Calculations on Pb₅SnSe₄S₂ [P2/m] with DFT-PBEsol yield an excess enthalpy over a mechanical mixture of P2/m Pb₅SnS₆ and P2/m Pb₅SnSe₆ of 9.272 meV atom⁻¹.